Computed values

When a surface Hf atom (bonded to 6 O, and to O of the adsorbate; 1.8 Å below the adsorbate-free surface's top heavy atom) beside the adsorbed product of the step O-Ta(NtBu)(NEt2)2* + H2O → O-Ta(NtBu)(NEt2)(OH)* + HNEt2 (earlier: Ta(NtBu)(NEt2)3 binds at O-H and loses NEt2 as HNEt2) on hydroxylated monoclinic HfO2(-111), with 2.3 terminal OH and 2.3 bridging OH per nm² (coverage 0.76 per nm²) is calculated with HSE06 ΔSCF on r2SCAN+rVV10 geometries (remark: its lab check passed, but had no case like this; the product may have lower forms; less sure for a transition metal in a compound), the core-level Hf 4f7/2 binding-energy shift (relative to the substrate's own line) is 0.11 eV.